DFT results

AlRuNb6C4 (P-6m2, hexagonal) was studied in HSE06 hybrid DFT, where its density of states within about 0.4 eV of the Fermi level equals 0.363 states/eV per atom.